Calculated properties

With r²SCAN, we obtain for a TiW(10-1) slab [P21/m] (Ti2W-terminated, with TiW2 beneath) a work function Φ of 3.79 eV.